Crystal, Symmetry, System, Theory, Result, lab value
W7Ag, Cmmm, -, r2SCAN+SOC, theoretical band gap E_g 0.00 eV, -
intermetallic Hf₂CoAu, P2₁/m, -, HSE06, theoretical band gap E_g 0.00 eV, -
L12 trinickel silicide, -, "ruthenium-for-silicon substitution, 1 in 8", r²SCAN, density of states N(E) averaged over approximately E_F ± 0.4 eV 0.667 states/eV per atom; spin polarization near E_F -21.43 %; net spin magnetic moment per cell 6.022 μB; largest local spin magnetic moment μ_spin 1.678 μB, -
CrBr2, P42/mnm, "(001) surface, 5.6 Å film", HSE06, net spin moment 1.33 μB/atom, -
BTO, C2/m, "(001) slab, 6.0 Å film", HISS+SOC, theoretical band gap E_g 5.52 eV, "bulk BaTiO3 (phase not stated): band gap = 3.41 eV (polycrystal, thermal gap extrapolated to 0 K from high-temperature redox enthalpies, high-temperature equilibrium conductivity)"
intermetallic HfNbAg, P4/nmm, "(100) slab, 8.5 Å film", PBEsol, density of states N(E) averaged over approximately E_F ± 0.2 eV 0.839 states/eV per atom, -
Ga₃AlN₃As, Cm, "neutral antisite nitrogen on the arsenic sublattice, 32-atom cell", r²SCAN, density of states N(E) averaged over approximately E_F ± 0.4 eV 0.037 states/eV per atom, -
lithium niobate-type magnesium metatitanate, -, "manganese-for-titanium substitution, 25% Mn", r²SCAN, theoretical largest E_g near the Fermi energy 2.551 eV; theoretical energy gap between occupied and unoccupied states 2.551 eV, undoped MgTiO3 (R-3): band gap = 3.7 eV (298 K)
intermetallic IrRh₂Zn, I4/mmm, "(100) slab, 7.6 Å film", r²SCAN, theoretical band gap E_g 0.00 eV, -
CsCl-type uranium arsenide, -, -, HSE06, theoretical band gap E_g 0.00 eV, "UAs (Fm-3m): band gap = 0 eV (a metal, no gap)"
intermetallic IrCoZn₆, Pmm2, "neutral zinc vacancy (site 1 of 4), 32-atom cell", PBEsol, density of states N(E) averaged over approximately E_F ± 0.4 eV 0.439 states/eV per atom, -
cadmium mercury oxide Cd₂HgO₃, R3̄m, "(101̄0) slab, 4.9 Å film", SevenNet-l3i5 (machine-learned potential), surface formation energy 0.83 J m⁻², -